Calculated properties

According to RPBE at r2SCAN's lattice, the complex formed by a H interstitial defect and a substitutional Ti impurity at the Hf site (H_{i}–Ti_{Hf}) in hafnon (hafnium silicate) (q = 0, point group C1) has a hydrogen–oxygen bond distance in the defect center of 0.993 angstrom and a H···O distance from the defect H atom to the nearest acceptor it points toward of 1.993 angstrom.